First-principles data

adlayer of acac on Al/Cu-terminated η2-CuAl(001) (axes b < c < a), 1.48 nm² cell, acac: acetylacetonate
functional: r2SCAN+rVV10//rev-vdW-DF2
remark: not checked against measurements; may be far too high, as forms that rebuild the surface were set aside
ΔE$_{f}$ per adsorbate at θ = 4.7 nm⁻² (ref. CH$_{4}$(g), H$_{2}$O(g), H$_{2}$(g)): 4.70 eV

extra Co atom in amorphous SiO$_{2}$ with one OH group per six Si, most stable site in each amorphous cell, cell-averaged
functional: HSE06 on r2SCAN geometries
remark: not checked against measurements; the glass is a bond-switching model; charge or spin leaves the guest in some cells; an electronic state is unsure; inside a band
(+3/+2) level relative to the valence band maximum: -1.05 eV

bare (10$\bar{1}$0) surface of GaN, ordered monolayer of the phosphonic acid C18H39O3P (R-PO(OH)2 → RPO3H* + H*, R = octadecyl, H* on a surface anion), 3.04 × 10¹⁴ molecules/cm², 1 per cell
functional: BEEF-vdW on rev-vdW-DF2 geometries
remark: not checked against measurements; protons moved, so the layer isn't quite the equation's product
average reaction energy per adsorbate (uncoated surface and gas as reference, negative = favourable): -5.94 eV

aqueous reaction Si(OH)$_{3}$-NHSi(NH$_{2}$)$_{3}$ + HF$_{2}$⁻ (Si–N scission, SiN_x cluster model), microsolvated by 3 extra waters, 1 mol/L etchant, associative route
functional: PBE0-D3(BJ)/SMD//B3LYP-D4
remark: this method missed its lab check; the change with temperature is unreliable; ωB97M-V's Si-N barriers are far below those from measured etch rates
log10 of the Eyring rate constant per bond (s⁻¹) at 80 °C and 1 M etchant: 2.7

amorphous HfO$_{2}$ bearing 6.7 OH groups per square nanometer, surface Hf atom (bonded to 6 O, and to Cl of the adsorbate; 3.1 Å below the adsorbate-free surface's top heavy atom) beside the adsorbed product of the step O-H* + O-HfCl3* → (O)2HfCl2* + HCl (earlier: HfCl4 binds at O-H and loses Cl as HCl), surface coverage 0.84 nm⁻²
functional: HSE06 ΔSCF on r2SCAN+rVV10 geometries
remark: its lab check passed, but had no case like this; one small patch, and a learned potential made the glass; the product may have lower forms; less sure for a transition metal in a compound
ΔBE(Hf 4f7/2) vs. the substrate peak: 0.44 eV

dissociation of adsorbed SiCl$_{3}$I into SiCl$_{2}$I* and Cl* on Si-terminated Mo$_{5}$Si$_{3}$(110)
functional: harmonic transition-state theory on RPBE//rev-vdW-DF2
remark: DFT didn't follow the whole path
log10 of the reverse rate constant in s⁻¹ at 300 °C, per site at unit coverages: 4.6
log10 of the reactive sticking probability at 300 °C: -10.5

second intermediate of Si–N bond hydrolysis assisted by H$_{3}$PO$_{4}$ in SiF$_{3}$–N(CH$_{3}$)$_{2}$ (SiCN cluster model) in aqueous solution, 3 further explicit waters, etchant at 1 mol/L, associative path; at this point: adduct
functional: B3LYP-D4/C-PCM
Si–N distance to the leaving group: 1.976 Å

F-43m InSb host with silicon incorporated at 6.25% of the antimony lattice positions (9.0×10²⁰ cm⁻³), ordered neutral dopants, undoped-host lattice (r2SCAN+rVV10), site sym. -43m
functional: DFT (r2SCAN)
remark: not checked against measurements
avg. NN bond length at the Si atom: 2.602 Å
displacement Δr of Si relative to the host lattice site: 0.00 Å
mean bond distance between the atom to be replaced and its first neighbours in the perfect host crystal: 2.824 Å

NiSi (Pnma), Be migration by the interstitial mechanism, axes b < a < c
functional: DFT (r2SCAN)
remark: not checked against measurements
activation energy for migration in the [010] direction: 1.64 eV
in-plane migration barrier, (100) plane: 1.81 eV
barrier to long-range 3D migration: 1.84 eV
solution energy at the highest saddle point, relative to bulk Be: 2.68 eV

organosilicate glass (SiCOH) in porous form (methyl:Si = 2:3, cell formula Si$_{27}$C$_{18}$O$_{45}$H$_{54}$), reaction Si-O + CH3OH → Si-OCH3 + H-O of one molecule with one Si-O bond, single site chosen for a low-energy transition state: bond length 1.64 Å, Si under attack with 3 O and 1 C neighbors, departing O with 2 Si neighbors and a bond angle of 128°
functional: r2SCAN+rVV10
remark: the glass is a bond-switching model
calculated Γ-point band gap of the cell before the molecule is introduced: 6.33 eV
calculated cell bandgap at the Γ point with the molecule adjacent, prior to reaction: 5.18 eV
calculated zone-center band gap of the transition-state supercell: 6.07 eV
calculated E$_{g}$ (supercell, Γ, product state): 6.28 eV

otherwise H-covered Al$_{0.5}$Ga$_{0.5}$N(0001), reaction NH3(g) + CH3* → NH2* + CH4(g) (exchange with a surface group; the molecule's H atom bonds to the surface group's C atom, and the rest of the molecule stays on the surface) at a surface Ga atom, H on three top atoms in four, a neighbouring Ga bears H, 1.02 nm² cell
functional: transition-state theory on r2SCAN+rVV10
remark: not checked against measurements; one random arrangement of the alloy
lg(k/s⁻¹) for passage over the barrier from the adsorbed state at 700 °C: 6.0
lg(k/s⁻¹) for passage over the barrier from the adsorbed state at 900 °C: 7.3
lg(k/s⁻¹) for passage over the barrier from the adsorbed state at 1100 °C: 8.2

β-Si3N4(0001) with 6.0 NH2 and 6.0 NH per nm², reaction N-SiH2(NEt2)* + NH2 → N-SiH2(NEtCHMe)* + NH3 (hydrogen abstraction by a radical; following N-H* + SiH2(NEt2)2 → N-SiH2(NEt2)* + HNEt2; the grafted Si is bonded to one NH of the surface), 1.50 nm² cell
functional: r2SCAN+rVV10
remark: so low a frequency is only rough
lower bound on the magnitude of the TS imaginary frequency: 178 cm^-1